## pristine (0001) facet of β-phase Si$_{3}$N$_{4}$, surface Si atom (bonded to 3 N, and to N of the adsorbate; 0.3 Å below the adsorbate-free surface's top heavy atom; one of 2 alike) beside intact adsorbed SiH(NMe2)3, 0.67 nm⁻² coverage
r2SCAN+rVV10 results
remark: the surface is metastable, as it has a lower form; at best metastable, as a reacted form is lower
shortest bond length Si-N: 1.63 Å
longest bond length Si-N: 1.80 Å
bond length Si-N (to the adsorbate): 1.93 Å